Crystal	Space group	Method	Net magnetic moment [μB/atom]
monoclinic CdMn₅Te₆	C2/m, no. 12	WC	1.67